DFT results

Crystal, Space group, System, Functional, Remark, Surface energy [J/m²]
(112̄0)-oriented CoNiCu surface, "P3m1, trigonal", 6.2 Å thick film, GGA-PBEsol, -, 2.46
HfSnO4, Cmmm, "(010) surface, 6.9 Å film", r²SCAN+rVV10, -, 1.36
α-Sr2CrO4, I4/mmm, "(001) surface, 19.1 Å film", GGA-PBEsol, doubtful: it includes the strain energy of another functional's geometry, 0.66
MoGeSi, I4mm, "(110) surface, 6.9 Å film", GGA-PBE, doubtful: it includes the strain energy of another functional's geometry, 1.88